Simulation summary

According to PBEsol, LaAlN2 in No. 19 has a heat of formation of -1.36 eV per atom.
At the isotropic Eliashberg theory in r2SCAN level, Zr3BN in No. 63 shows a superconducting transition temperature from isotropic Eliashberg theory of 1.7 K.
At the r2SCAN level, a (211) slab of VW in No. 221 shows a work function φ of 4.12 eV.
According to r2SCAN, a (001) slab of RuIr2ZnGa2SnGe in No. 34 has a γ_surf of 1.74 J m-2.
According to vdW-DF-cx, Na2PdC2 in No. 164 has an average volume per atom of 18.2 Å3/atom.
At the r2SCAN level, ScSe2 in No. 12 shows a heat of formation of -1.58 eV per atom.
According to r2SCAN, Sr2NiO4 in Fd-3m has a bulk modulus K of 105 GPa.
At the r2SCAN with spin-orbit coupling level, Sc2SeS in R3m shows an average spin splitting at the Fermi level (r2SCAN) of 7 meV.